First-principles data

According to RPBE//rev-vdW-DF2, CH2 adsorbed on Ir(111) precovered with 2.9 CH2CHCH2 per nm² (1.03 nm² cell) (remark: the same calculation in rev-vdW-DF2 missed its lab check on clean surfaces; an adsorbed state may be short-lived) has a change in adsorption energy from the clean surface (positive if weaker) of 0.25 eV.
At the r2SCAN+rVV10 level, one HF molecule in glassy SiO_x at x = 1.75 (Si40O70 structural model) (at one cell's bottleneck, in a ring of 7 Si and 5 O atoms, centred 2 Å from the nearest atom of the undisturbed glass, closest contact H to O 1.42 Å) (remark: the glass is a bond-switching model) shows a length of the hop over the barrier of 5.7 Å, a largest net move of an atom of the glass in the hop over the barrier of 0.1 Å, a barrier of that single hop from its shallower side (at coarser settings) of 0.72 eV and a barrier of that single hop from its deeper side (at coarser settings) of 0.79 eV.
According to DFT (r2SCAN), vacancy-mediated zinc diffusion in cubic IrAl (space group No. 221) (Al-site substitutional–vacancy pair, vacancy also on the Al site) (remark: not checked against measurements; the ideal crystal is unstable in this method; an upper bound; activation energies built on it missed their lab check) has a migration barrier (in all three dimensions) of 2.46 eV and a top of the highest hop in which the guest moves (above the lowest guest-vacancy pair) of 1.98 eV.
At the G0W0@ωB97X-D3(BJ)//ωB97X-D3(BJ) level, gaseous BH3(py) (name: trihydrido(pyridine)boron) (remark: not checked against measurements) shows a binding energy of occupied level 14 (counted from the highest, with levels of like energy grouped) of 21.6 eV, a binding energy of occupied level 15 (counted from the highest, with levels of like energy grouped) of 25.2 eV, a binding energy of occupied level 16 (counted from the highest, with levels of like energy grouped) of 26.3 eV and a binding energy of occupied level 17 (counted from the highest, with levels of like energy grouped) of 30.5 eV.
According to ωB97M-V/SMD//B3LYP-D4, the Sc-N bond-breaking step in wet etching of ScN (modeled by the ScCl2(H2O)-NHSc(OH)2(H2O) cluster) by liquid water (hydrolysis in pure water, 3 additional explicit water molecules) (remark: this method missed its lab check; the change with temperature is unreliable; the metal has fewer neighbors than in many solids, so may react far more easily than its film; the metal may hold too few waters; ωB97M-V's barriers on metals are below measured ones; forms with a further bridge, which can be much lower, were left out) has a Gibbs energy barrier at 80 °C (largest rise from the reactants or any minimum reached first) of 70.0 kJ/mol, a log10 of the Eyring rate per bond in s⁻¹ (80 °C, in pure water) of 2.5, a Gibbs energy barrier at 160 °C (largest rise from the reactants or any minimum reached first) of 72.2 kJ/mol and a log10 of the Eyring rate per bond in s⁻¹ (160 °C, in pure water) of 4.2.
According to rev-vdW-DF2, an ordered monolayer of the amine C10H6F17N (R-NH2 → RNH2*, R = 1H,1H,2H,2H-perfluorodecyl) on clean alpha-Al2O3 (1-102) (2.74 molecules per square nanometre, with 2 in the computational cell) (remark: this kind of calculation missed its lab check; such tilts were far too large) has a mean tilt of the tails from the surface normal of 48.5 degrees.
According to r2SCAN + harmonic transition-state theory, a near-interface In dangling bond back-bonded to two As and two O atoms at Al2O3 on In-terminated InAs(001) (1.0 Å into the InAs from interface 1, the upper cation-terminated (001) face of InAs against Al2O3, total charge 0, reaction: In• + NH3 → In-NH2 + H) (remark: one path at one site in one model; an end point may not be fully relaxed; may include a change elsewhere in the stack; the released atom ends up bonded, not free; only H's modes are counted; no tunnelling; not checked against measurements) has a kinetic isotope effect on the reverse rate, hydrogen over deuterium (at 125 °C) of 1.7 and a kinetic isotope effect on the reverse rate, hydrogen over deuterium (at 400 °C) of 1.5.
At the optB86b-vdW on r2SCAN geometries level, Zn migration by the interstitial mechanism in RhSi (space group Pnma) (axes b < a < c) (remark: not checked against measurements) shows a migration barrier (along [010]) of 0.31 eV, a migration barrier (within the (100) plane) of 0.65 eV, a migration barrier (in all three dimensions) of 1.47 eV and a solution energy at the highest saddle (against bulk Zn) of 2.79 eV.
According to optB88-vdW//rev-vdW-DF2, SiH(CH3)3* → SiH(CH3)2* + CH3* on Cu(111) (remark: the same calculation in rev-vdW-DF2 missed its lab check; a lower path, on which other bonds change too, may exist; only an estimate, as no saddle converged) has an activation barrier from the adsorbed reactant of 1.30 eV and an energy of the transition state relative to the gas-phase reactant of 0.67 eV.
According to rev-vdW-DF2, the band of the bend of CH bonded to two C and Ru (the 2nd highest in wavenumber of 5 such; one mode per cell) at the reacting site before the step O-Ru(C5H5)* + H2O + H2O → O-Ru(OH)* + CpH + H2O (earlier: RuCp2 binds at O-H and loses Cp as CpH) on α-cristobalite SiO2(101) with 4.9 single silanols per nm² (1.6 nm² cell) (remark: not checked against measurements) has an infrared intensity (per cell, field normal to the surface) of 0.0 km/mol.
According to LAK on r2SCAN geometries, MgZnO2 (Pmc21) with Hf on 3.12% of the Mg sites (6.6×10²⁰ cm⁻³) (ordered alloy, periodic array of neutral dopants, at the undoped r2SCAN lattice, no spin-orbit coupling) (remark: not checked against measurements) has a band velocity relative to the undoped band's (corrected for the array's band folding, at the Fermi surface) of 1, a spectral weight kept by the unfolded band (at the Fermi surface) of 95 %, a share of the band on Hf (at the Fermi surface) of 1.1 % and a share of the band on the replaced atom before doping (at the Fermi surface) of 0.3 %.
At the hybrid DFT (HSE06) level, a pair made of a substitutional magnesium impurity and a substitutional aluminum impurity in diamond (C) (charge +1, spin 1, about C3v symmetry, nucleus: C with 4 C at 1.54 to 1.55 Å, 2.52 Å from the atom with the most spin, mean of 3 alike) shows an isotropic ¹³C hyperfine coupling a of 2.85 MHz, an axial ¹³C hyperfine coupling b (A∥ = a + 2b) of -0.61 MHz, a net spin on the atom (in its Voronoi cell) of 0.010 electrons, a net s spin on the atom (in its PAW sphere) of 0.001 electrons and a net p spin on the atom (in its PAW sphere) of 0.008 electrons.
At the HISS level, a regular Si atom (as a self-trapping site) near the interface of SiO2 on Si3N4 (5.4 Å into the amorphous Si3N4 from interface 1, at a site bonded to 4 N) (remark: one site in one model; the carrier is trapped on other atoms nearby; the same calculation in HSE06 missed its lab check) shows a transition level above valence band of amorphous Si3N4 (0/-1) of 3.87 eV.
At the r2SCAN+rVV10 level, the band of the skeletal bend at Si bonded to three F and Mo (mixed with the Mo-F stretch of F bonded to Mo and Si; the higher in wavenumber of 2 such; one mode per cell) at the reacting site before the step F* + SiF3* → SiF4 (earlier: SiF4 dissociates at its bond to F) on bare Mo(110) (1.1 nm² cell) shows a share of the named motion in the band of 44 %.
At the transition-state theory on HSE06-D3(BJ)//r2SCAN+rVV10 level, the ligand transfer F* + Hacac → acac* + HF, which hands acac to a top Ga atom (originally bonded to 3 N and 3 F) on GaN(0001), with three F for every four top Ga atoms (1.40 nm² cell) (remark: r2SCAN+rVV10 missed its lab check on barriers; a higher saddle may lie on the way; other bonds change too; the barrier may be largely the molecule's release from another site; the polar slab has an unscreened field; the products lie above the transition state) shows a log10 of the rate constant of crossing the barrier in s⁻¹ (from the adsorbed state, 150 °C) of 7.3, a log10 of the rate constant of crossing the barrier in s⁻¹ (from the adsorbed state, 250 °C) of 8.3 and a log10 of the rate constant of crossing the barrier in s⁻¹ (from the adsorbed state, 350 °C) of 9.0.
At the hybrid DFT (HSE06) level, Mn on In's site in bixbyite In2O3 (space group Ia-3) (on the In site with 6 O neighbours at a mean 2.19 Å, net spin 3 μB at charge +1 and 4 μB at charge 0, in a metastable form at charge +1) (remark: such energies were too low in their lab check) shows a vertical photoionization energy (electron release from charge 0) of 2.25 eV.